Calculated properties

Crystal & Space group & System & Functional & Average nearest-neighbour interatomic distance [Å] & Geometric slab thickness excluding atomic radii [Å] & Shortest interatomic distance d_min [Å] \\
\hline
Zr2NC & R-3m & (11-20) surface plane, d_slab = 6.5 Å & GGA-PBEsol & 2.152 & 4.801 & 2.137 \\